formula  symmetry  case  theory  remark  computed direct gap Eg^dir [eV]
Cs2ZnGe3S8  P21/c  on the r2SCAN+rVV10 structure  CAM-B3LYP  it relaxed far from the starting structure  6.09